Simulation summary

Compound	Symmetry	System	expt.	Theory	Remark	Result
VNiGe₂Si₂	F222, orthorhombic	-	-	PBE	-	density 6.182 g/cc; average nearest-neighbor distance 2.639 Å; lattice constant a 4.571 Å; b-axis lattice constant 7.990 Å; c 9.150 Å; mean bond length between the V site and its 10 nearest neighbours 2.647 Å
Hg4TeSe3	P-43m	+2% biaxial strain in the (001) plane	-	PBEsol	-	density 7.904 g/cc; average nearest-neighbor distance 2.698 Å; shortest Se nearest-neighbour distance 2.683 Å; distance from Se to its farthest first-shell neighbor 2.687 Å; strain perpendicular to the (001) plane -3.041 %
EuCa	P4/mmm, tetragonal	-	-	PBEsol	not the ground state	density 4.053 g/cc; average nearest-neighbor distance 3.745 Å; lattice constant a 3.745 Å; c 5.608 Å; mean bond length between the Eu site and its 12 nearest neighbours 3.820 Å
Ta2NbAl6	C222	-	-	PBEsol	-	density 6.887 g/cc; average nearest-neighbor distance 2.704 Å; lattice constant a 4.948 Å; b-axis lattice constant 8.666 Å; c 6.936 Å; mean bond length between the Al site and its 10 nearest neighbours 2.816 Å
infinite-layer SrFeO₂	-	antiferromagnetic order between adjacent (100) planes	-	PBE	-	density 5.323 g/cc; average nearest-neighbor distance 2.120 Å
NbAs (niobium monoarsenide)	Fm-3m, cubic	-	NbAs (tetragonal, I41md): density 7.93 g/cm³	PBEsol	-	density 7.867 g/cc; average nearest-neighbor distance 2.607 Å; lattice constant a 5.213 Å; mean bond length between the As site and its 6 nearest neighbours 2.607 Å
GaAlInP3	P3m1	-	-	PBEsol	-	density 3.844 g/cc; average nearest-neighbor distance 2.385 Å; lattice constant a 3.956 Å; c 9.707 Å; mean bond length between the In site and its 4 nearest neighbours 2.497 Å
CuNbWO₆	R3, rhombohedral	-	-	PBE	-	density 6.551 g/cc; average nearest-neighbor distance 1.896 Å; lattice constant a 5.247 Å; c 13.91 Å; mean bond length between the Cu site and its 6 nearest neighbours 2.363 Å
CdMgSSe	P3m1, trigonal	-	-	PBE	-	density 3.896 g/cc; average nearest-neighbor distance 2.545 Å; lattice constant a 4.219 Å; c 13.70 Å; mean bond length between the Mg site and its 4 nearest neighbours 2.547 Å
C₂Si	P3m1, trigonal	-	-	r²SCAN	-	density 3.244 g/cc; average nearest-neighbor distance 1.720 Å; lattice constant a 2.930 Å; c 7.176 Å; mean bond length between the C site and its 4 nearest neighbours 1.775 Å
AsFeNi2O6	R3	-	-	PBE	-	density 5.838 g/cc; average nearest-neighbor distance 1.923 Å; lattice constant a 4.964 Å; c 13.76 Å
Sc2GeHfO7	Cm	-	-	r²SCAN	-	density 5.060 g/cc; average nearest-neighbor distance 1.876 Å; lattice constant a 6.602 Å; b-axis lattice constant 8.788 Å; c 5.233 Å; lattice angle β of the conventional cell 101.7 deg
LaLuAl2O6	R32	-	-	PBE	-	density 7.182 g/cc; average nearest-neighbor distance 1.996 Å; lattice constant a 5.350 Å; c 12.98 Å; mean bond length between the Lu site and its 3 nearest neighbours 2.239 Å
wurtzite zinc monosulfide	-	-	density 4.09 g/cm³ (wurtzite 2H, X-ray density), a = 3.81, c = 6.23 Å (wurtzite)	PBEsol	-	density 4.203 g/cc; average nearest-neighbor distance 2.320 Å; lattice constant a 3.784 Å; c 6.209 Å; mean bond length between the Zn site and its 4 nearest neighbours 2.321 Å
τ-MnAl	P4/mmm	-	a = 2.77, c = 3.54 Å (τ, tetragonally distorted CsCl type); MnAl (τ (L1_0), P4/mmm): density 5.2 g/cm³	PBE	-	density 5.130 g/cc; average nearest-neighbor distance 2.621 Å; lattice constant a 2.742 Å; c 3.526 Å; mean bond length between the Al site and its 12 nearest neighbours 2.661 Å
ScInN2	Pmmm	-	-	PBEsol	-	density 6.556 g/cc; average nearest-neighbor distance 2.254 Å; lattice constant a 3.237 Å; b-axis lattice constant 4.570 Å; c 9.647 Å